rMS-RPBEl gives TiZnIn₂ (P4/mmm) (on the lattice of ScZnIn2) a DOS within ~0.2 eV of E_F of 0.401 states/eV per atom.

r²SCAN+SOC gives MgAgZn₂Se₄ (I4̄2m) (remark: doubtful: the average over energy may be far from the value at the Fermi level itself, and can even change the other way) a DOS within ~0.2 eV of E_F of 0.576 states/eV per atom.

optPBE-vdW gives RhPt₅ (C2/m) (+2.4% uniaxial strain along [100]) a DOS within ~0.2 eV of E_F of 2.014 states/eV per atom, an energy difference ΔE with respect to the unstrained lattice of 4.356 meV atom⁻¹ and a uniaxial tensile stress (negative in compression) of 3.685 GPa.

HSE gives TaNi₆Zn (P6̄m2) a DOS within ~0.2 eV of E_F of 0.230 states/eV per atom.

GGA-PBEsol gives Au₂B (P6₃/mmc) (on the lattice of Pt2B) a DOS within ~0.2 eV of E_F of 0.303 states/eV per atom, a direction-averaged Drude plasma frequency of 7.453 eV, an intraband plasma frequency ω_p (E ∥ ab) of 6.761 eV, a bare c-axis plasma frequency ω_p,c of 8.673 eV, a mean ρ_0 × λ over crystal directions of 8.854 10⁻¹⁶ Ω m² and a resistivity–mean free path product in the basal plane of 9.584 10⁻¹⁶ Ω m².

r²SCAN gives HfYB₄ (Pmmm) a DOS within ~0.2 eV of E_F of 0.188 states/eV per atom, a direction-averaged Drude plasma frequency of 4.918 eV and a mean ρ_0 × λ over crystal directions of 15.20 10⁻¹⁶ Ω m².

r²SCAN predicts that Cu2NiSn (P4/mmm) has a DOS within ~0.2 eV of E_F of 0.414 states/eV per atom, an average electron speed at the Fermi level of 7.473 10⁵ m/s, a direction-averaged Drude plasma frequency of 7.205 eV, an intraband plasma frequency ω_p (E ∥ ab) of 7.568 eV, a bare c-axis plasma frequency ω_p,c of 6.419 eV and a mean ρ_0 × λ over crystal directions of 7.747 10⁻¹⁶ Ω m².

LAK predicts that CaZnCuGe2 (I-4m2) has a DOS within ~0.2 eV of E_F of 0.184 states/eV per atom.

LDA gives Hf₃S₄Te₂ (C2/m) (+2% biaxial strain in the (100) plane, other dimensions held) a DOS within ~0.2 eV of E_F of 0.149 states/eV per atom.

MS0 predicts that AuIn (P21/m) has a DOS within ~0.2 eV of E_F of 0.273 states/eV per atom and an average electron speed at the Fermi level of 11.65 10⁵ m/s.

GGA-PBEsol gives HfCuIn (P6₃mc) a DOS within ~0.2 eV of E_F of 0.270 states/eV per atom, a modulus of rigidity (Hill average) of 66.25 GPa, a Young's modulus E in the Hill approximation of 167.3 GPa, a second-order elastic constant C11 of 213.0 GPa, a second-order elastic constant C12 of 94.49 GPa and a second-order elastic constant C13 of 74.76 GPa.

r²SCAN gives ordered K₀.₅Cs₀.₅AlSi (P4mm) a DOS within ~0.2 eV of E_F of 0.104 states/eV per atom.

OFR2 predicts that Nb₂Pd₃ (Immm) has a DOS within ~0.2 eV of E_F of 0.723 states/eV per atom.

HSEsol predicts that PdIn (Pm3̄m) has a DOS within ~0.2 eV of E_F of 0.256 states/eV per atom and an average electron speed at the Fermi level of 13.21 10⁵ m/s.

HSE06+D3(BJ) predicts that Al₂Ge (P3̄m1) has a DOS within ~0.2 eV of E_F of 0.274 states/eV per atom and an average electron speed at the Fermi level of 12.24 10⁵ m/s.

HSE predicts that Cd2Au3Si (R-3m) has a DOS within ~0.2 eV of E_F of 0.272 states/eV per atom.